Simulation summary

* Cu2GeSeS2 in Cc: DFT (LDA) (remark: doubtful: it includes the strain energy of another functional's geometry) E_mix (ref. Cu2GeSe3 and Cu2GeS3, both Cc) 9.957 meV per atom